Computed values

Calculations on the (114) face of La3Pd4Ga4 (Immm, #71) with r2SCAN yield an E_surf of 1.02 J/m2.
Calculations on the (111) face of Zr2TcSi2 (P4/mbm, #127) with r2SCAN yield an E_surf of 2.17 J/m2.
With r2SCAN, we obtain for the (023) surface of Zr4SiN2 (Cmcm) an E_surf of 1.93 J/m2.
Calculations on the (110) face of ZrTaN (P4/nmm, #129) with r2SCAN yield an E_surf of 2.06 J/m2.
Calculations on the (011) face of YAlC (Cmcm, #63) with r2SCAN yield an E_surf of 1.39 J/m2.
Calculations on the (10-10) face of Y2Ni12Ge7 (P-6, #174) (no spin) with r2SCAN+rVV10 yield an E_surf of 1.72 J/m2.
With r2SCAN+rVV10, we obtain for the (100) face of Gd3Ga5O12 garnet (remark: may be polar) an E_surf of 2.13 J/m2.
Calculations on the (01-13) face of Li3GdP2 (P-3m1, #164) with r2SCAN yield an E_surf of 0.86 J/m2.